Simulation summary

compound; symmetry; method; remark; total magnetic moment per atom [μB/atom]
PdPtHfS₆; Cm, No. 8; optB86b-vdW; -; 0.00
RaGe₂Br₆; P4/mmm, No. 123; r2SCAN+rVV10; -; 0.00
Li₂SO₄·H₂O; P2₁, No. 4; r2SCAN+rVV10; -; 0.00
K₂ThAs₂O₆; R3̄m, No. 166; r2SCANh; -; 0.00
RbLiS; P4/nmm; DFT-HSE06; -; 0.00
cubic CsGeBr₃; Pm3̄m, No. 221; DFT-r2SCAN; -; 0.00
CaCl2F8; P4/mcc; DFT-r2SCAN; -; 0.00
Li₃AgB₄; P6̄m2, No. 187; r2SCAN+rVV10; -; 0.00
SrHfSeS₂; Pnma, No. 62; r2SCAN+rVV10; -; 0.00
SrTl₃; Pm3̄m, No. 221; DFT-r2SCAN; -; 0.00
Na2Ca2I3Br3; R3; BEEF-vdW; -; 0.00
ErSc₃O₆; Pcca, No. 54; DFT-PBEsol; 4f moments left out; 0.00
VReO₆; R3, No. 146; DFT-r2SCAN; -; 0.00
LiGaGe2O6; R3; DFT-HSE06; -; 0.00
ordered LiAlTe₁.₅Se₀.₅; C2, No. 5; r2SCAN+rVV10; -; 0.00
AlGeI₄Br₂; I4̄2m, No. 121; r2SCAN+rVV10; -; 0.00
K2NiF4-type Sr₂ZrO₄; -; r2SCAN+rVV10; -; 0.00
NaSbTeO₆; Pnn2, No. 34; DFT-r2SCAN; -; 0.00
CsOCN; Ima2; DFT-r2SCAN; -; 0.00
Ca₄Mg; P6₃/mmc, No. 194; DFT-r2SCAN; -; 0.00
Cs₄PtAu₃; P6̄m2, No. 187; r2SCAN+rVV10; -; 0.00
Ba₃Cu₂Sc₂O₅S₂; I4/mmm, No. 139; DFT-r2SCAN; -; 0.00
Rb2HgS2; I4/mmm; r2SCAN+rVV10; -; 0.00
Cu₂PdWSe₄; P4̄2m, No. 111; DFT-r2SCAN; -; 0.00